| Compound | Symmetry | Functional | Result | measured |
|---|---|---|---|---|
| barium cobalt oxide Ba2CoO4 | Pnma | hybrid DFT (HSE06) | calculated least direct gap 3.19 eV | - |
| scandium aluminum oxide ScAlO3 | R-3 | DFT (r2SCAN) | density 3.97 g/cm³; energy above competing phases 70 meV/atom; cohesive energy 6.74 eV/atom | ScAlO3 (perovskite, Pnma): density 4.28 g/cm³ |